Calculated properties

* Bi3SbV4O16 (P2), +0.8% biaxial strain in the (100) plane: r2SCAN average volume per atom 13.4 Å³ per atom
* AlFeGa (P4<sub>2</sub>/mmc, No. 131): PBEsol (remark: not the ground state) average volume per atom 15.0 Å³ per atom
* Pb<sub>6</sub>STe<sub>5</sub> (C2/m, No. 12), -2% biaxial strain parallel to (010): GFN1-xTB (tight binding) average volume per atom 28.0 Å³ per atom
* cubic double perovskite AlNbO<sub>6</sub>Sr<sub>2</sub>, -3% biaxial strain parallel to (001): PET-OMat-S (machine-learned potential) average volume per atom 11.8 Å³ per atom
* AgO<sub>6</sub>Sr<sub>2</sub>W (C2/m, No. 12), +3.6% [001] uniaxial strain: PET-MAD-S 1.6 (machine-learned potential) average volume per atom 13.7 Å³ per atom
* F<sub>8</sub>Li<sub>2</sub>U (I4/mmm, No. 139): PBEsol average volume per atom 12.4 Å³ per atom
* HgPt<sub>4</sub>Zn<sub>3</sub>Zr<sub>8</sub> (Immm, No. 71), -1.5% biaxial strain parallel to (001): r2SCAN average volume per atom 18.6 Å³ per atom
* AgLaSeTe (R-3m, No. 166): PBEsol average volume per atom 28.2 Å³ per atom